Calculated properties

Calculations on SnTiS2Te2 (space group P-3m1, #164) with DFT-LDA (remark: doubtful: it relaxed to a cell whose proportions differ from the given one's by over 8%) yield an E_f of -0.65 eV atom⁻¹.
With HSE06 hybrid DFT, we obtain for SbPSe (space group P4/nmm, #129) (remark: doubtful: it relaxed to a cell whose proportions differ from the given one's by over 8%) an E_f of 0.24 eV atom⁻¹.
Calculations on Co2FePd (space group P4/nmm) with PET-OMat-S (machine-learned potential) yield an E_f of -0.01 eV atom⁻¹.
Calculations on Al2GaInBSb5 (space group Cm, #8) with PET-OMAD-S (machine-learned potential) yield an E_f of 0.06 eV atom⁻¹.
Calculations on NiCo2Ir (space group I4/mmm, #139) with DFT (PBEsol) yield an E_f of 0.03 eV atom⁻¹.
With DFT (PBEsol), we obtain for GaPd6Mg (space group P4/mmm, #123) an E_f of -0.46 eV atom⁻¹.
With DFT (PBEsol), we obtain for Al2Zr5Ge3 (space group R-3m, #166) an E_f of -0.48 eV atom⁻¹.
Calculations on HfCr2N (space group Cmmm) with mBEEF yield an E_f of -0.27 eV atom⁻¹.